Ir3Pt (space group R-3m), (11-20) surface, 6.8 Å film by PBEsol => surface energy per unit area 3.0 J m-2
orthorhombic Mg-Rh-In compound MgRhIn2 (space group Cmcm) by optB88-vdW => DOS within ~0.4 eV of E_F 0.385 states/eV per atom
tetragonal W-Co compound WCo8 (space group I4/mmm) by MACE-MPA-0 (machine-learned potential) => compression modulus 219 GPa
monoclinic Au-Ga-Sn compound Au8Ga3Sn2 (space group C2/m), (1 0 0) surface, 13.4 Å thick by r²SCAN => average nearest-neighbor distance 2.593 Å, slab thickness between the outermost nuclei 11.73 Å, minimum interatomic distance 2.532 Å
rhombohedral AsTe2Tl (space group R3m), (11-20) surface, 8.3 Å thick by PBEsol => IP 4.6 eV
tetragonal Rh-Ag-Sn compound Rh2AgSn2 (space group P4/mbm), (1 0 1) surface, 11.4 Å thick by BEEF-vdW => work function Φ 4.6 eV
tetragonal barium manganese germanide (BaMn2Ge2) (space group I4/mmm), (1 0 1) surface, 11.5 Å thick by SevenNet-0 (machine-learned potential) => surface energy per unit area 0.7 J m-2
V2Se3 (space group C2/m) by r2SCAN+D3(BJ) => DOS within ~0.4 eV of E_F 0.463 states/eV per atom